Mo atom inserted into amorphous WO3, Fermi level at the middle of the band gap | r²SCAN+rVV10 on r²SCAN geometries (remark: not checked against measurements; a learned potential made the glass) | minimum-energy charge state q: 6 e
Ca atom inserted into amorphous LaAlO3, Fermi level at the middle of the band gap | PBEsol on r²SCAN geometries (remark: not checked against measurements; a learned potential made the glass) | minimum-energy charge state q: 2 e
Li atom inserted into amorphous GeSe, Fermi level at the middle of the band gap | PBEsol on r²SCAN geometries (remark: not checked against measurements; a learned potential made the glass) | minimum-energy charge state q: 1 e
Y interstitial in hydrogenated amorphous silicon carbonitride (a-SiCN:H, 21 at.% H), Fermi level at the middle of the band gap | r²SCAN (remark: not checked against measurements; the glass is a bond-switching model; the guest binds to a flaw of the glass in some cells) | minimum-energy charge state q: 1 e
interstitial Y impurity in a-Si:H with hydrogen concentration of 10 at.%, Fermi level at the middle of the band gap | DD-PBE0 on r²SCAN geometries (remark: not checked against measurements; a learned potential made the glass) | minimum-energy charge state q: 1 e
an extra Ir atom in amorphous SiO2 of low density, Fermi level at mid-gap | r²SCAN (remark: not checked against measurements; the glass is a bond-switching model) | minimum-energy charge state q: 0.00 e
Ni atom inserted into amorphous Y2Si2O7, Fermi level at the middle of the band gap | HSE06 on r²SCAN geometries (remark: not checked against measurements; a learned potential made the glass) | minimum-energy charge state q: 2 e
Ir atom inserted into amorphous CaMgSi2O6, Fermi level at the middle of the band gap | DD-PBE0 on r²SCAN geometries (remark: not checked against measurements; a learned potential made the glass) | minimum-energy charge state q: 2 e